First-principles data

| formula | method | shortest interfacial contact distance [angstrom] | interface dipole potential [eV] |
|---|---|---|---|
| MnSb (101̄0)/BaZrO₃ (110) interface | r2SCAN+rVV10 | 2.19 | 1.54 |